DFT results

WMnFeZn intermetallic (F-43m) by GGA-PBEsol -> electronic DOS in a window of about ±0.2 eV centered on the Fermi energy 0.919 states/eV per atom, ⟨v_F⟩ 1.848 10⁵ m/s, spin polarization near the Fermi level -74.42 %, G_VRH 113.4 GPa, Young's modulus (Voigt–Reuss–Hill average) 296.8 GPa, single-crystal elastic constant C11 353.0 GPa
titanium niobium carbide Ti2Nb2C3 (R-3m) by GGA-PBEsol -> electronic DOS in a window of about ±0.2 eV centered on the Fermi energy 0.611 states/eV per atom, G_VRH 96.09 GPa, Young's modulus (Voigt–Reuss–Hill average) 250.6 GPa, single-crystal elastic constant C11 436.7 GPa, single-crystal elastic constant C12 109.7 GPa, single-crystal elastic constant C13 124.9 GPa
Rh3Ir5 (I-4m2) by HSE06 -> electronic DOS in a window of about ±0.2 eV centered on the Fermi energy 0.690 states/eV per atom
gallium selenide GaSe3 (Cmcm) by r2SCAN+D3(BJ) -> electronic DOS in a window of about ±0.2 eV centered on the Fermi energy 0.348 states/eV per atom
FeCo3 intermetallic (P-6m2) by r²SCAN -> electronic DOS in a window of about ±0.2 eV centered on the Fermi energy 0.835 states/eV per atom, ⟨v_F⟩ 3.087 10⁵ m/s, spin polarization near the Fermi level -69.96 %, maximum local spin moment 2.787 μ_B
Pt3Au2Ga2 (R-3m) by HSE06 -> electronic DOS in a window of about ±0.2 eV centered on the Fermi energy 0.359 states/eV per atom, G_VRH 29.83 GPa, Young's modulus (Voigt–Reuss–Hill average) 84.17 GPa, VRH Poisson's ratio 0.411, speed of sound (longitudinal, polycrystalline) 3.500 km/s, transverse elastic wave velocity in the polycrystal 1.363 km/s
Ti2Mn2Ir2GaAl (P-4m2) by r²SCAN (remark: doubtful) -> electronic DOS in a window of about ±0.2 eV centered on the Fermi energy 0.806 states/eV per atom, spin polarization near the Fermi level -28.47 %, G_VRH 47.73 GPa, Young's modulus (Voigt–Reuss–Hill average) 129.1 GPa, single-crystal elastic constant C11 256.6 GPa, single-crystal elastic constant C12 37.24 GPa
MoP (P-6m2), -1% biaxial strain in the (11-20) plane by r2SCAN+D3(BJ) -> electronic DOS in a window of about ±0.2 eV centered on the Fermi energy 0.366 states/eV per atom, ⟨v_F⟩ 6.486 10⁵ m/s, energy relative to the unstrained structure 4.530 meV/atom, mean in-plane stress (negative in compression) -5.106 GPa
V2WSi6 (C222), -1% uniaxial strain along [001] by HSE06 -> electronic DOS in a window of about ±0.2 eV centered on the Fermi energy 0.237 states/eV per atom, energy relative to the unstrained structure 1.842 meV/atom, longitudinal stress in uniaxial tension (+) or compression (−) -4.894 GPa
UCu2As2 (P-3m1) by r²SCAN -> electronic DOS in a window of about ±0.2 eV centered on the Fermi energy 0.422 states/eV per atom, spin polarization near the Fermi level 64.72 %, maximum local spin moment 2.208 μ_B
lead cadmium selenide Pb3CdSe4 (P4/mmm), -3% uniaxial strain parallel to [110] by MS2 -> electronic DOS in a window of about ±0.2 eV centered on the Fermi energy 0.021 states/eV per atom
Fe3Ge2 (R-3m), spins up-up-down by TASK -> electronic DOS in a window of about ±0.2 eV centered on the Fermi energy 0.592 states/eV per atom, spin polarization near the Fermi level 1.66 %, maximum local spin moment 2.569 μ_B
rhodium rhenium arsenide Rh3ReAs4 (Pm), +1% isotropic strain within the (001) plane by r2SCAN+SOC -> electronic DOS in a window of about ±0.2 eV centered on the Fermi energy 0.500 states/eV per atom
MoTaS4 (P-6m2) by LDA -> electronic DOS in a window of about ±0.2 eV centered on the Fermi energy 0.403 states/eV per atom
Hg2PoTe (P4/mmm), +3% uniaxial strain parallel to [110] by r2SCAN+SOC -> electronic DOS in a window of about ±0.2 eV centered on the Fermi energy 0.567 states/eV per atom, ⟨v_F⟩ 6.734 10⁵ m/s, longitudinal stress in uniaxial tension (+) or compression (−) 1.486 GPa
LuYTl6 intermetallic (P4/mmm) by optB88-vdW -> electronic DOS in a window of about ±0.2 eV centered on the Fermi energy 0.482 states/eV per atom
mercury tin arsenide HgSnAs (C2) by OFR2 -> electronic DOS in a window of about ±0.2 eV centered on the Fermi energy 0.382 states/eV per atom
TaNbPd6 intermetallic (P-6m2), +2% isotropic strain within the (11-20) plane by GGA-PBEsol -> electronic DOS in a window of about ±0.2 eV centered on the Fermi energy 0.513 states/eV per atom, energy relative to the unstrained structure 14.94 meV/atom, mean in-plane stress (negative in compression) 7.838 GPa
YCdAl4 intermetallic (F-43m) by GGA-PBEsol -> electronic DOS in a window of about ±0.2 eV centered on the Fermi energy 0.717 states/eV per atom
MnB4 (manganese tetraboride) (Immm), +1.2% isotropic strain within the (100) plane by GGA-PBEsol -> electronic DOS in a window of about ±0.2 eV centered on the Fermi energy 0.167 states/eV per atom, spin polarization near the Fermi level -7.04 %, maximum local spin moment 0.524 μ_B, energy relative to the unstrained structure 4.903 meV/atom, mean in-plane stress (negative in compression) 8.965 GPa
tantalum indium carbide Ta2In2C (R-3m) by r²SCAN -> electronic DOS in a window of about ±0.2 eV centered on the Fermi energy 0.354 states/eV per atom
CaYCu2Ga (Imm2), on the lattice of CaYIr2Ga by HISS -> electronic DOS in a window of about ±0.2 eV centered on the Fermi energy 0.475 states/eV per atom
TaTi5 (P6/mmm) by r²SCAN -> electronic DOS in a window of about ±0.2 eV centered on the Fermi energy 1.030 states/eV per atom
Hf5W4 (P-3m1) by r²SCAN -> electronic DOS in a window of about ±0.2 eV centered on the Fermi energy 1.123 states/eV per atom